DFT results

compound	case	method	remark	result
first intermediate in the aqueous cleavage of the Ge-O bond of Ge(OH)3-OSiH3 (a cluster model of SiGe's oxide) by HF2⁻ with NH4⁺	3 further explicit waters, etchant at 1 mol/L, its parts already together, associative path; at this point: adduct	ωB97M-V/SMD//B3LYP-D4	-	WBI(Ge–O_leaving) 0.60; q_IAO(central Ge) 1.76 e; IAO charge on the leaving O -1.02 e; Wiberg bond order of the new Ge–F bond 0.41
isolated neutral B–Ir diatomic system	energies in the center-of-mass system, classical scattering by the repulsive branch of the lowest state identified	scalar-relativistic CCSD(T)	not checked against measurements	momentum transfer cross-section σ_mt at a collision energy of 100 eV 2.50 Å²; momentum transfer cross-section σ_mt at a collision energy of 300 eV 1.50 Å²; momentum transfer cross-section σ_mt at a collision energy of 1000 eV 0.728 Å²; momentum transfer cross-section σ_mt at a collision energy of 3000 eV 0.334 Å²
Br-covered Cu(110) at a coverage of 5.6 Br atoms/nm², starting from the clean surface	reaction Br(g) → Br(surface), 0.72 nm² surface cell	rev-vdW-DF2//r2SCAN+rVV10	r2SCAN+rVV10 missed its lab check	cumulative average reaction energy up to this coverage, starting from zero -3.30 eV
aqueous-phase reaction in which HO₂⁻ oxidizes the Ge-Ge bond of the germanium model cluster GeH(OH)₂-GeH₃	3 more waters included explicitly, 1 mol dm⁻³ etchant, oxidation proceeds stepwise	ωB97M-V/SMD//B3LYP-D4	this method missed its lab check	electronic energy of the reactant complex relative to the isolated reactants -50.0 kJ/mol; ΔE‡_el (separated reactants → TS1, Ge-O bond formation) -32.9 kJ/mol; electronic energy ΔE of the addition intermediate referenced to the free reactants -47.0 kJ/mol; product complex (PC) electronic energy relative to infinitely separated reactants -433.9 kJ/mol